{"formula": "α-cristobalite SiO2(101) surface with a single-silanol density of 4.9 nm⁻²", "case": "reaction O-AlEt2* + H2O + H2O → O-AlEt(OH)* + C2H6 + H2O (co-reactant's ligand exchange; following O-H* + AlEt3 → O-AlEt2* + C2H6; the grafted Al is bonded to one O and one OH of the surface), 1.63 nm² cell", "xc": "HSE06-D3(BJ)//r2SCAN+rVV10", "remark": "not checked against measurements", "co-adsorption energy of both molecules before reaction (negative if bound) [eV]": -1.52, "reaction energy (from the separated reactants to the separated products) [eV]": -1.84, "reaction energy (from the separated reactants to the adsorbed products, before desorption) [eV]": -3.07, "desorption energy of both gaseous products [eV]": 1.22}
{"formula": "underdense amorphous InGaZnO4 of density 5.24 g/cm³", "case": "O vacancy (charge +1; the missing O was bonded to 2 In, 1 Ga and 1 Zn; nearest metals Ga at 1.8 Å, Zn at 2.3 Å, In at 2.4 Å, In at 3.1 Å and Ga at 3.7 Å)", "xc": "DFT-r2SCAN", "remark": "not checked against measurements; a learned potential made the glass; this form is never the stable one in HSE06", "standard deviation of the whole ESR pattern from In, Ga and H hyperfine splittings [mT]": 84.4, "standard deviation of the whole ESR pattern from In, Ga and H hyperfine splittings (without the nucleus that adds most) [mT]": 30.1, "participation ratio of the spin (as a share of a cell of about 170 atoms)": 0.036}